DFT results

With PBEsol, we obtain for Ta₂OsB₂ in Pmmn, #59 a volume of 12 Å³/atom.
With r2SCAN, we obtain for the (110) face of TiAu₂ in I4/mmm, #139 a work function of 4.8 eV.
Calculations on Hf₁₈C₁₂Te₅ in P3̄1m, #162 with r2SCAN yield a bulk modulus of 160 GPa.
With PBEsol, we obtain for Sr₂MgOsSi₂ in P4/nmm, #129 a density of 5.28 g/cm³, an energy above competing phases of 19 meV/atom and a states at Fermi level of 0.22 per eV per atom.
Calculations on KPtGaSe₄ in Pnma, #62 with r²SCAN+rVV10 yield a volume of 27 Å³/atom.
With r²SCAN+rVV10, we obtain for CaLa₄O₂N₃ in R3̄m, #166 a bulk modulus of 124 GPa.
With r2SCAN, we obtain for the (311) face of Ni₆IrZn₃Ga₂ in Pmmm, #47 (remark: on (311), next to Ir) a barrier to splitting gaseous CH4 in r2SCAN of 0.40 eV, a barrier to splitting adsorbed CH4 in r2SCAN of 0.47 eV and a transition-state energy for splitting CH4 in r2SCAN of 0.40 eV.
With r2SCAN, we obtain for TaW₄ in I4/m, #87 a density of 18.73 g/cm³, an energy above competing phases of 3 meV/atom, a cohesive energy of 8.05 eV/atom and a states at Fermi level of 0.35 per eV per atom.